Simulation summary

Formula & Symmetry & Functional & Computed E$_g$ (direct) [eV] \\
\hline
triclinic WI$_4$Cl$_2$ & P$\bar{1}$ & hybrid DFT (HSE06) & 0.41 \\